Simulation summary

compound  symmetry  functional  result
La3AgIn12  P4/mmm  DFT (r2SCAN)  permittivity at 633 nm (ε1) -22; permittivity at 633 nm (ε2) 24
Cs3Pb2I2Br5  I4/mmm  r2SCAN+rVV10  mean electron effective mass 0.33 electron masses